Relaxed structures from a DFT study of an N vacancy near the interface of Al2O3 on Al0.25Ga0.75N(0001)

They can include metastable forms and reference structures, such as a clean host or a free molecule. Learned potentials proposed many of the starting structures, and made any amorphous part.

A periodic cell (Al71Ga56H4N74O79, charge +2, net moment 1 μB), relaxed in r2SCAN:
284
Lattice="11.4785 0 0 -0.4415 11.47 0 -0.3357 -0.4538 23.5157" pbc="T T T"
N 3.498 0.902 0.039
N 8.728 2.403 0.138
N 2.54 4.003 0.135
N 10.943 4.796 0.1
N 7.84 5.504 0.089
N 0.793 10.098 0.066
N 0.355 1.689 0.208
N 4.703 6.291 0.221
N 6.916 8.587 0.196
N 6.526 0.161 0.347
N 1.729 7.084 0.279
N 10.03 7.845 0.327
N 3.944 9.336 0.257
N 9.104 10.932 0.339
Ga 7.344 3.715 0.397
N 5.605 3.171 0.494
Ga 2.183 2.183 0.74
Ga 10.483 3.016 0.737
Al 5.162 1.415 0.822
Ga 4.297 4.499 0.834
Ga 1.214 5.258 0.797
Ga 9.579 6.003 0.797
Ga 6.524 6.766 0.786
Al 3.476 7.585 0.85
Ga 0.347 8.357 0.847
Ga 2.556 10.625 0.76
Ga 10.951 11.342 0.809
Al 8.269 0.723 0.879
Ga 8.66 9.095 0.899
Al 5.658 9.827 0.87
N 2.142 2.17 2.719
N 10.498 2.978 2.701
N 6.506 6.78 2.746
N 3.386 7.561 2.739
N 2.529 10.657 2.726
N 8.215 0.703 2.767
N 5.134 1.333 2.753
N 4.267 4.521 2.79
N 1.215 5.306 2.756
N 9.601 6.006 2.759
N 0.379 8.302 2.791
N 8.709 9.089 2.819
N 5.651 9.883 2.76
N 10.933 11.373 2.756
Ga 5.457 3.137 3.336
Al 6.489 0.16 3.389
Al 3.392 0.898 3.383
Ga 0.367 1.685 3.374
Ga 8.835 2.38 3.442
Ga 2.493 3.98 3.384
Ga 10.944 4.751 3.403
Ga 7.864 5.642 3.441
Ga 4.725 6.303 3.398
Al 1.669 7.046 3.385
Ga 10.07 7.825 3.396
Ga 6.939 8.592 3.428
Ga 3.85 9.363 3.365
Ga 0.792 10.107 3.409
Ga 9.165 10.875 3.41
N 6.52 0.167 5.27
N 3.385 0.892 5.283
N 0.299 1.721 5.322
N 8.781 2.47 5.343
N 5.644 3.211 5.261
N 2.528 3.973 5.322
N 7.805 5.544 5.339
N 4.787 6.322 5.336
N 1.654 7.033 5.279
N 10.025 7.834 5.338
N 3.829 9.387 5.31
N 0.813 10.123 5.35
N 10.92 4.704 5.35
N 6.982 8.556 5.367
N 9.162 10.836 5.352
Ga 5.165 1.411 5.924
Ga 7.403 3.727 5.937
Ga 4.304 4.515 5.909
Al 6.51 6.816 5.948
Ga 3.411 7.586 5.941
Ga 5.619 9.857 5.945
Ga 11.382 -0.086 5.984
Ga 8.274 0.654 5.97
Ga 2.085 2.188 5.979
Al 10.515 2.963 5.986
Ga 1.217 5.261 5.98
Ga 9.62 6.029 5.959
Ga 0.341 8.325 5.957
Al 8.727 9.082 5.953
Al 2.537 10.624 5.952
N 4.27 4.491 7.837
N 6.533 6.807 7.816
N 8.75 9.098 7.839
N 2.562 10.603 7.842
N -0.063 -0.052 7.931
N 8.284 0.704 7.905
N 5.158 1.446 7.86
N 2.052 2.226 7.941
N 10.497 2.905 7.877
N 7.437 3.697 7.872
N 1.248 5.226 7.941
N 9.616 6.011 7.882
N 3.426 7.622 7.881
N 0.342 8.314 7.896
N 5.581 9.871 7.88
Ga 4.753 6.3 8.433
Ga 6.497 0.189 8.524
Ga 3.391 0.919 8.529
Al 8.748 2.447 8.486
Ga 5.626 3.233 8.458
Al 2.57 3.968 8.497
Ga 10.908 4.721 8.534
Ga 7.837 5.523 8.491
Ga 1.674 7.055 8.53
Ga 10.055 7.797 8.531
Ga 6.962 8.618 8.469
Al 3.851 9.375 8.494
Ga 9.195 10.88 8.529
Al 0.328 1.684 8.568
Ga 0.802 10.093 8.558
N 4.765 6.281 10.342
N 8.78 2.466 10.361
N 5.608 3.27 10.384
N 2.656 3.98 10.4
N 7.813 5.537 10.429
N 6.938 8.696 10.393
N 3.853 9.412 10.381
N 6.461 0.204 10.476
N 3.369 0.89 10.49
N 0.303 1.68 10.507
N 10.879 4.698 10.494
N 1.691 7.031 10.495
N 10.061 7.763 10.468
N 0.845 10.047 10.514
N 9.212 10.884 10.466
Ga 7.41 3.716 10.929
Ga 1.24 5.202 10.906
Ga 5.126 1.512 11.039
Al 4.386 4.564 10.994
Ga 6.5 6.861 10.977
Ga 3.493 7.598 10.992
Ga 8.745 9.108 11.023
Al 5.593 9.905 11.005
Ga 8.278 0.684 11.085
Ga 2.085 2.228 11.076
Al 10.462 2.93 11.06
Al 2.55 10.597 11.121
Ga -0.063 -0.184 11.207
Ga 9.543 6.013 11.185
Ga 0.339 8.26 11.162
H 8.305 0.693 12.618
O 4.766 4.775 12.742
O 1.183 4.995 12.734
O 6.593 7.337 12.74
O 5.334 9.902 12.741
O 7.354 3.371 12.757
O 3.869 7.471 12.792
O 9.063 8.961 12.841
O 4.746 2.025 12.851
O 10.421 2.98 12.881
O 2.585 10.779 12.909
O 1.872 2.422 12.995
O 9.015 6.116 13.009
O -0.251 10.729 13.008
O 0.24 7.883 13.056
Al 5.703 3.396 13.614
Al 8.149 7.644 13.568
Al 8.78 2.851 13.749
Al 0.527 3.568 13.676
Al 5.314 8.29 13.706
Al 3.995 6.021 13.813
Al 0.855 6.385 13.788
Al 4.162 10.737 13.834
Al 3.327 2.168 13.979
Al 10.571 9.185 13.964
Al 1.144 11.153 14.191
O 8.704 1.289 14.637
O -0.343 5.368 14.611
O 2.412 6.176 14.674
O 5.566 0.393 14.813
O 4.137 3.57 14.807
Al 9.358 5.715 14.78
O 6.963 8.568 14.765
O 5.102 6.77 14.934
O 4.232 9.307 14.87
O 3.116 0.68 14.981
O 9.627 7.61 14.992
O 0.443 0.801 15.08
O 6.691 2.919 15.08
O 9.051 3.96 15.052
O 0.76 9.654 15.136
O 9.478 10.19 15.138
Al 10.169 0.44 15.273
Al 7.055 1.098 15.435
O 0.858 3.357 15.415
O 7.556 5.877 15.489
Al 7.997 9.552 15.854
Al 6.515 7.235 16.008
Al 7.524 4.159 16.138
Al 4.529 0.748 16.327
Al -0.108 4.747 16.337
Al 2.355 6.359 16.437
O 7.276 11.026 16.427
Al 0.535 1.934 16.546
Al 4.347 3.882 16.539
Al 4.031 9.037 16.557
O 10.305 1.27 16.811
O 9.757 5.704 16.829
O 2.518 8.107 16.769
Al 1 9.132 16.788
O 0.751 6.127 16.927
Al 9.66 7.49 16.893
O 6.145 1.357 17.038
O 3.801 2.275 17.049
O 7.997 8.173 16.99
O 5.934 4.492 17.127
O 5.32 7.968 17.227
O 3.273 5.112 17.297
O 10.821 8.784 17.318
O 3.95 10.673 17.303
O -0.218 3.413 17.563
O 8.474 3.721 17.664
Al 7.155 0.308 17.936
O 1.52 1.328 17.997
Al 9.597 2.399 17.958
O 1.582 9.828 18.385
Al 9.09 5.27 18.539
O 8.46 1.139 18.688
Al 3.126 2.193 18.655
Al 5.894 4.628 18.902
O 9.729 7.124 18.885
Al 5.068 7.612 18.943
Al 10.27 9.205 18.985
Al 1.515 -0.085 19.134
O 5.895 10.735 19.106
O 2.1 3.586 19.205
Al 2.931 5.223 19.223
O 8.676 10.037 19.219
Al 4.076 10.593 19.209
O -0.632 10.925 19.207
Al 0.268 3.37 19.343
O 4.66 5.943 19.288
O 3.748 8.752 19.292
O 4.81 3.247 19.362
O 1.696 6.567 19.381
O 3.402 0.576 19.483
O 10.549 2.067 19.497
O 10.632 4.841 19.53
O 7.502 5.15 19.541
Al 1.952 8.374 19.533
Al 9.838 0.391 19.555
Al -0.171 6.585 19.697
Al 7.098 9.623 19.73
O 6.494 8.025 19.819
O 0.123 8.442 19.966
O 1.599 -0.313 21.043
Al 5.198 2.898 21.067
O 0.563 3.524 21.23
O 3.059 5.03 21.158
O 3.991 10.552 21.202
O 9.274 0.527 21.29
O 6.665 2.044 21.331
Al 7.571 5.057 21.43
O 2.047 8.604 21.356
O 3.52 2.253 21.477
O 8.908 3.773 21.455
O 5.772 4.64 21.456
O 10.822 6.298 21.468
O 7.22 9.682 21.509
Al 3.216 0.404 21.563
O 8.004 6.83 21.611
O 4.818 7.55 21.613
O 10.009 9.2 21.629
Al 0.474 9.53 21.626
Al 8.343 2.033 21.723
Al 10.592 4.474 21.679
Al 2.261 3.562 21.764
Al 6.614 7.996 21.753
Al 4.46 5.808 21.865
Al 3.672 8.933 21.898
Al 9.621 7.461 22.009
Al 8.736 10.394 22.03
H 0.027 1.211 22.701
H 6.186 -0.299 22.835
H 1.357 6.657 22.773

A periodic cell (Al71Ga56H4N74O79, charge +3), relaxed in r2SCAN:
284
Lattice="11.4785 0 0 -0.4415 11.47 0 -0.3357 -0.4538 23.5157" pbc="T T T"
N 3.47 0.892 0.016
N 8.712 2.411 0.113
N 5.531 3.169 0.127
N 2.515 4.007 0.114
N 10.912 4.808 0.108
N 0.779 10.095 0.061
N 0.335 1.696 0.198
N 4.7 6.296 0.239
N 6.911 8.569 0.216
N 6.521 0.172 0.319
Ga 7.296 3.691 0.349
N 1.714 7.091 0.275
N 3.938 9.335 0.254
N 9.097 10.927 0.335
N 10.008 7.827 0.351
Al 5.143 1.442 0.722
Ga 2.169 2.188 0.708
Ga 10.467 3.024 0.726
Ga 2.546 10.623 0.745
Ga 4.288 4.484 0.774
Ga 1.206 5.266 0.785
Ga 10.945 11.345 0.799
Al 8.267 0.726 0.851
Ga 9.616 6.006 0.917
Ga 6.46 6.804 0.912
Al 3.46 7.592 0.851
Ga 0.337 8.365 0.853
Ga 8.652 9.096 0.917
Al 5.648 9.842 0.864
N 7.779 5.368 0.971
N 8.221 0.728 2.746
N 5.146 1.401 2.683
N 2.162 2.195 2.697
N 10.525 3.01 2.694
N 4.296 4.543 2.739
N 1.23 5.331 2.747
N 3.374 7.587 2.74
N 2.538 10.679 2.711
N 10.941 11.4 2.75
N 6.432 6.944 2.844
N 0.399 8.348 2.792
N 8.71 9.111 2.834
N 5.639 9.955 2.75
N 9.718 6.098 2.854
Ga 7.891 5.812 3.273
Al 6.486 0.212 3.375
Al 3.395 0.908 3.354
Ga 0.412 1.699 3.369
Ga 5.267 3.117 3.444
Ga 2.489 4.012 3.364
Ga 10.977 4.78 3.442
Ga 4.702 6.342 3.423
Al 1.668 7.077 3.389
Ga 10.112 7.892 3.444
Ga 3.854 9.386 3.362
Ga 0.809 10.137 3.411
Ga 9.187 10.871 3.413
Ga 9.02 2.242 3.503
Ga 6.922 8.696 3.473
N 7.805 5.552 5.216
N 6.522 0.199 5.257
N 3.403 0.914 5.258
N 0.312 1.741 5.313
N 8.797 2.485 5.339
N 5.642 3.228 5.277
N 2.542 3.993 5.302
N 4.774 6.335 5.348
N 1.655 7.055 5.28
N 3.835 9.408 5.306
N 0.822 10.148 5.349
N 10.939 4.716 5.371
N 10.033 7.875 5.37
N 6.989 8.601 5.396
N 9.168 10.865 5.352
Ga 7.421 3.77 5.904
Ga 4.296 4.548 5.938
Ga 9.613 6.047 5.925
Al 6.52 6.83 5.908
Ga -0.086 -0.067 5.991
Ga 8.27 0.664 5.987
Ga 5.17 1.414 5.951
Ga 2.1 2.208 5.975
Al 10.539 2.984 6.004
Ga 1.231 5.284 5.991
Ga 3.41 7.611 5.952
Ga 0.352 8.35 5.976
Al 8.734 9.112 5.978
Ga 5.617 9.884 5.959
Al 2.545 10.645 5.951
N 7.445 3.713 7.837
N 4.275 4.503 7.847
N 6.545 6.813 7.785
N 2.568 10.62 7.837
N -0.056 -0.038 7.932
N 8.288 0.718 7.909
N 5.165 1.456 7.869
N 2.06 2.239 7.93
N 10.506 2.915 7.88
N 1.259 5.239 7.942
N 9.616 6.024 7.854
N 3.434 7.639 7.886
N 0.354 8.329 7.906
N 8.758 9.119 7.853
N 5.584 9.89 7.887
Ga 4.767 6.317 8.43
Ga 6.505 0.199 8.541
Ga 3.393 0.93 8.536
Al 8.753 2.465 8.481
Ga 5.639 3.248 8.456
Al 2.575 3.978 8.506
Ga 10.911 4.739 8.528
Ga 7.844 5.536 8.48
Ga 1.684 7.068 8.54
Ga 10.061 7.806 8.526
Ga 6.967 8.626 8.462
Al 3.855 9.391 8.501
Ga 9.204 10.897 8.543
Al 0.337 1.696 8.573
Ga 0.811 10.107 8.567
N 4.775 6.287 10.338
N 8.783 2.48 10.35
N 5.616 3.276 10.377
N 2.662 3.983 10.4
N 7.82 5.543 10.414
N 6.943 8.698 10.386
N 3.859 9.421 10.386
N 6.471 0.209 10.486
N 3.372 0.895 10.489
N 0.309 1.687 10.502
N 10.886 4.707 10.485
N 1.7 7.037 10.498
N 10.068 7.768 10.461
N 0.852 10.055 10.518
N 9.217 10.896 10.475
Ga 7.415 3.726 10.929
Ga 1.247 5.206 10.905
Ga 5.13 1.517 11.036
Al 4.393 4.569 10.992
Ga 6.509 6.865 10.972
Ga 3.501 7.603 10.994
Ga 8.751 9.113 11.018
Al 5.603 9.906 11.008
Ga 8.287 0.702 11.086
Ga 2.089 2.233 11.08
Al 10.468 2.938 11.053
Al 2.556 10.604 11.128
Ga -0.055 -0.176 11.216
Ga 9.55 6.018 11.177
Ga 0.345 8.264 11.162
H 8.329 0.743 12.619
O 7.348 3.362 12.748
O 4.765 4.765 12.744
O 1.197 4.986 12.729
O 6.603 7.327 12.736
O 5.35 9.891 12.743
O 4.743 2.008 12.843
O 3.876 7.465 12.792
O 9.07 8.959 12.834
O 10.424 2.97 12.872
O 2.598 10.785 12.917
O 1.866 2.407 12.992
O 9.018 6.107 12.998
O -0.242 10.725 13.01
O 0.245 7.874 13.053
Al 5.697 3.376 13.605
Al 8.162 7.638 13.56
Al 8.775 2.818 13.732
Al 0.527 3.563 13.675
Al 5.327 8.276 13.704
Al 3.998 6.016 13.81
Al 0.862 6.375 13.781
Al 4.176 10.715 13.834
Al 3.321 2.139 13.97
Al 10.579 9.18 13.957
Al 1.15 11.148 14.2
O 8.705 1.269 14.649
O -0.333 5.341 14.594
O 2.417 6.164 14.676
O 5.551 0.38 14.821
O 4.118 3.535 14.799
Al 9.362 5.69 14.765
O 6.97 8.55 14.761
O 5.107 6.758 14.934
O 4.242 9.288 14.87
O 3.101 0.68 15.005
O 9.038 3.941 15.023
O 9.629 7.593 14.974
O 0.445 0.789 15.087
O 6.684 2.883 15.06
O 0.771 9.64 15.133
O 9.484 10.175 15.139
Al 10.174 0.425 15.279
Al 7.048 1.074 15.437
O 0.869 3.341 15.417
O 7.554 5.853 15.507
Al 7.997 9.542 15.847
Al 6.522 7.221 16.006
Al 7.509 4.124 16.106
Al 4.516 0.736 16.341
Al -0.083 4.727 16.322
Al 2.361 6.346 16.439
O 7.264 11.004 16.427
Al 4.297 3.849 16.519
Al 0.546 1.917 16.556
Al 4.043 9.017 16.556
O 10.319 1.243 16.823
O 9.778 5.692 16.779
O 2.53 8.089 16.775
Al 1.013 9.115 16.781
O 0.755 6.114 16.926
Al 9.668 7.483 16.86
O 6.138 1.336 17.045
O 8.008 8.164 16.983
O 3.796 2.259 17.1
O 5.894 4.424 17.084
O 5.332 7.947 17.237
O 3.261 5.089 17.311
O 10.831 8.765 17.303
O 3.952 10.649 17.309
O -0.219 3.403 17.564
O 8.482 3.692 17.62
Al 7.141 0.276 17.938
Al 9.588 2.37 17.947
O 1.512 1.336 18.031
Al 9.121 5.253 18.435
O 1.581 9.805 18.386
O 8.453 1.108 18.678
Al 3.147 2.189 18.724
Al 5.831 4.565 18.833
O 9.722 7.094 18.852
Al 5.078 7.583 18.949
Al 10.272 9.196 18.957
Al 1.51 -0.103 19.123
O 5.897 10.683 19.11
Al 2.927 5.21 19.242
O 8.679 10.005 19.24
Al 4.075 10.562 19.209
O -0.641 10.915 19.18
Al 0.248 3.356 19.344
O 2.089 3.581 19.255
O 4.664 5.912 19.294
O 3.752 8.718 19.309
O 7.465 5.174 19.354
O 1.684 6.543 19.399
Al 9.83 0.37 19.548
O 3.393 0.533 19.485
O 10.512 2.067 19.513
O 4.806 3.238 19.475
O 10.597 4.827 19.522
Al 1.945 8.352 19.532
Al -0.19 6.573 19.685
Al 7.101 9.573 19.734
O 6.513 7.963 19.843
O 0.106 8.427 19.959
O 1.569 -0.345 21.032
Al 7.579 5.067 21.098
Al 5.185 2.879 21.243
O 0.519 3.534 21.239
O 3.1 5.01 21.184
O 3.981 10.536 21.207
O 9.272 0.504 21.29
O 6.687 2.028 21.26
O 3.434 2.216 21.437
O 2.032 8.58 21.359
Al 3.181 0.379 21.532
O 8.838 3.832 21.481
O 5.885 4.684 21.547
O 10.8 6.292 21.462
O 7.224 9.63 21.52
O 4.814 7.543 21.626
O 9.992 9.153 21.648
Al 0.456 9.502 21.617
Al 8.338 2.017 21.695
Al 2.231 3.553 21.73
Al 10.562 4.49 21.688
O 7.97 6.708 21.699
Al 6.601 7.957 21.782
Al 4.492 5.806 21.886
Al 3.659 8.92 21.892
Al 9.6 7.424 22.039
Al 8.734 10.367 22.024
H 0.004 1.214 22.691
H 6.196 -0.304 22.807
H 1.35 6.674 22.769

A periodic cell (Al71Ga56H4N74O79, charge +3), relaxed in r2SCAN:
284
Lattice="11.4785 0 0 -0.4415 11.47 0 -0.3357 -0.4538 23.5157" pbc="T T T"
N 3.527 0.91 0.044
N 2.563 3.993 0.138
N 10.955 4.78 0.091
N 7.837 5.473 0.051
N 0.799 10.089 0.059
N 0.377 1.674 0.21
N 8.774 2.379 0.157
Ga 7.327 3.654 0.225
N 4.704 6.284 0.219
N 6.92 8.572 0.189
N 1.735 7.074 0.273
N 10.033 7.824 0.317
N 3.948 9.336 0.252
N 9.112 10.912 0.334
N 6.537 0.156 0.354
Ga 2.198 2.175 0.746
Ga 10.511 3.003 0.737
Ga 1.218 5.252 0.797
Ga 9.575 5.977 0.766
Ga 6.531 6.745 0.761
Al 3.476 7.587 0.848
Ga 0.35 8.344 0.834
Ga 2.559 10.62 0.757
Ga 10.958 11.327 0.804
Al 8.286 0.706 0.876
Al 5.171 1.372 0.892
Ga 4.283 4.524 0.887
Ga 8.664 9.073 0.885
Al 5.663 9.813 0.867
N 5.705 3.185 0.986
N 2.149 2.158 2.723
N 10.52 2.962 2.703
N 9.595 5.986 2.739
N 6.481 6.777 2.727
N 3.375 7.561 2.736
N 2.505 10.631 2.721
N 8.21 0.668 2.765
N 5.088 1.232 2.792
N 4.172 4.557 2.822
N 1.181 5.302 2.754
N 0.378 8.288 2.78
N 8.703 9.053 2.809
N 5.643 9.867 2.755
N 10.927 11.355 2.754
Ga 5.353 3.099 3.175
Al 6.477 0.13 3.409
Al 3.366 0.855 3.404
Ga 0.402 1.655 3.382
Ga 2.444 3.978 3.406
Ga 10.933 4.741 3.417
Ga 4.7 6.307 3.414
Al 1.664 7.035 3.384
Ga 10.091 7.819 3.391
Ga 6.921 8.604 3.428
Ga 3.837 9.355 3.366
Ga 0.785 10.084 3.412
Ga 9.175 10.817 3.412
Ga 9.009 2.189 3.504
Ga 7.901 5.855 3.499
N 5.663 3.203 5.14
N 6.525 0.146 5.279
N 3.373 0.876 5.294
N 0.295 1.705 5.323
N 8.791 2.45 5.339
N 2.516 3.956 5.333
N 7.807 5.542 5.336
N 4.786 6.318 5.34
N 1.651 7.021 5.276
N 10.023 7.817 5.331
N 3.825 9.377 5.309
N 0.809 10.108 5.35
N 9.162 10.817 5.349
N 10.917 4.692 5.355
N 6.98 8.542 5.362
Ga 5.167 1.413 5.888
Ga 7.39 3.709 5.899
Ga 4.314 4.493 5.872
Ga 3.404 7.577 5.948
Ga 11.382 -0.104 5.993
Ga 8.269 0.623 5.989
Ga 2.082 2.173 5.994
Al 10.527 2.955 6.003
Ga 1.219 5.253 5.993
Ga 9.633 6.018 5.98
Al 6.497 6.812 5.965
Ga 0.342 8.312 5.964
Al 8.726 9.063 5.96
Ga 5.61 9.842 5.955
Al 2.533 10.609 5.963
N 5.161 1.442 7.83
N 7.438 3.685 7.836
N 4.277 4.474 7.808
N 6.533 6.796 7.821
N 8.75 9.085 7.839
N 2.561 10.59 7.846
N -0.064 -0.064 7.933
N 8.286 0.691 7.909
N 2.05 2.214 7.945
N 10.499 2.894 7.882
N 1.248 5.217 7.945
N 9.617 6 7.889
N 3.424 7.61 7.882
N 0.341 8.303 7.898
N 5.58 9.858 7.883
Ga 5.629 3.223 8.447
Ga 4.75 6.283 8.427
Ga 6.491 0.182 8.519
Ga 3.397 0.909 8.523
Al 8.747 2.438 8.482
Al 2.576 3.957 8.491
Ga 10.911 4.71 8.545
Ga 7.836 5.508 8.488
Ga 1.673 7.046 8.538
Ga 10.056 7.789 8.541
Ga 6.963 8.609 8.476
Al 3.849 9.362 8.5
Ga 9.196 10.867 8.538
Al 0.329 1.671 8.577
Ga 0.803 10.082 8.566
N 4.765 6.269 10.335
N 8.779 2.459 10.354
N 5.612 3.261 10.371
N 2.66 3.971 10.393
N 7.815 5.525 10.422
N 6.939 8.685 10.394
N 3.853 9.402 10.383
N 6.459 0.196 10.468
N 3.372 0.882 10.483
N 0.303 1.67 10.509
N 10.883 4.689 10.497
N 1.691 7.022 10.497
N 10.062 7.756 10.471
N 0.845 10.039 10.517
N 9.211 10.876 10.47
Ga 7.411 3.707 10.927
Ga 1.245 5.192 10.908
Ga 5.127 1.505 11.035
Al 4.39 4.554 10.989
Ga 6.499 6.849 10.975
Ga 3.494 7.587 10.993
Ga 8.744 9.1 11.029
Al 5.594 9.896 11.002
Ga 8.275 0.677 11.082
Ga 2.088 2.219 11.072
Al 10.462 2.921 11.06
Al 2.551 10.59 11.121
Ga -0.063 -0.192 11.213
Ga 9.545 6.004 11.183
Ga 0.341 8.253 11.167
H 8.295 0.69 12.615
O 4.772 4.769 12.734
O 1.187 4.988 12.736
O 6.593 7.324 12.738
O 5.339 9.889 12.736
O 4.748 2.023 12.844
O 7.358 3.367 12.753
O 3.869 7.457 12.791
O 9.061 8.954 12.843
O 10.423 2.975 12.879
O 2.588 10.78 12.909
O 1.872 2.414 12.991
O 9.02 6.111 13.004
O -0.25 10.722 13.011
O 0.244 7.88 13.058
Al 5.707 3.395 13.607
Al 8.147 7.635 13.567
Al 8.784 2.848 13.747
Al 0.53 3.558 13.672
Al 5.315 8.277 13.702
Al 3.995 6.007 13.813
Al 0.86 6.382 13.785
Al 4.167 10.723 13.823
Al 3.329 2.165 13.972
Al 10.57 9.178 13.965
Al 1.142 11.153 14.193
O 8.702 1.286 14.633
O -0.336 5.373 14.617
O 2.413 6.172 14.677
O 5.563 0.387 14.802
O 4.136 3.572 14.799
Al 9.367 5.713 14.77
O 6.962 8.56 14.763
O 5.103 6.759 14.933
O 4.23 9.298 14.865
O 3.107 0.686 14.984
O 9.635 7.606 14.99
O 0.429 0.795 15.082
O 6.694 2.92 15.074
O 9.062 3.956 15.051
O 0.764 9.655 15.142
O 9.475 10.181 15.141
Al 10.157 0.43 15.277
Al 7.052 1.097 15.422
O 0.85 3.349 15.414
O 7.569 5.88 15.472
Al 7.992 9.546 15.852
Al 6.515 7.226 16.002
Al 7.533 4.163 16.123
Al 4.527 0.743 16.311
Al -0.107 4.741 16.337
Al 2.354 6.356 16.438
O 7.278 11.024 16.426
Al 0.516 1.926 16.536
Al 4.354 3.885 16.527
Al 4.028 9.033 16.55
O 10.288 1.256 16.823
O 9.762 5.705 16.837
O 2.515 8.104 16.779
Al 1.001 9.137 16.791
Al 9.663 7.491 16.881
O 6.141 1.356 17.024
O 3.803 2.276 17.038
O 0.759 6.106 16.951
O 7.999 8.168 16.989
O 5.941 4.516 17.097
O 5.321 7.969 17.221
O 3.278 5.107 17.296
O 10.825 8.779 17.325
O 3.946 10.673 17.298
O -0.221 3.402 17.564
O 8.47 3.727 17.664
Al 7.151 0.311 17.924
O 1.504 1.31 17.991
Al 9.588 2.402 17.961
O 1.587 9.834 18.393
Al 9.101 5.275 18.538
Al 3.076 2.159 18.605
O 8.434 1.156 18.71
Al 5.921 4.648 18.865
O 9.735 7.124 18.899
Al 5.068 7.613 18.934
Al 10.262 9.189 18.991
Al 1.503 -0.094 19.148
O 5.889 10.752 19.11
O 2.121 3.568 19.203
Al 2.936 5.224 19.205
O 8.669 10.041 19.21
Al 4.069 10.596 19.196
O -0.637 10.912 19.231
O 4.908 3.235 19.336
Al 0.274 3.358 19.339
O 4.668 5.939 19.279
O 3.754 8.755 19.295
O 1.708 6.566 19.385
Al 9.828 0.384 19.543
O 3.399 0.591 19.491
O 10.546 2.059 19.5
O 10.644 4.834 19.537
O 7.511 5.152 19.546
Al 1.958 8.373 19.529
Al -0.157 6.583 19.692
Al 7.09 9.627 19.721
O 6.492 8.027 19.813
O 0.132 8.44 19.968
Al 5.202 2.957 21.029
O 1.61 -0.301 21.055
O 3.065 5.026 21.146
O 0.583 3.509 21.228
O 4.004 10.564 21.201
O 9.249 0.521 21.281
O 8.924 3.768 21.445
Al 7.578 5.068 21.43
O 2.055 8.612 21.353
O 3.583 2.275 21.515
O 5.764 4.67 21.474
O 10.838 6.293 21.468
O 7.212 9.685 21.505
Al 3.237 0.414 21.562
O 8.012 6.838 21.6
O 4.818 7.558 21.613
O 10.01 9.196 21.62
Al 0.48 9.531 21.619
O 6.642 2.205 21.667
Al 10.611 4.47 21.661
Al 6.616 7.995 21.74
Al 8.396 2.038 21.755
Al 2.279 3.561 21.765
Al 4.448 5.825 21.86
Al 3.678 8.943 21.89
Al 9.632 7.456 21.995
Al 8.734 10.383 22.023
H 0.054 1.198 22.703
H 6.179 -0.305 22.844
H 1.361 6.645 22.767
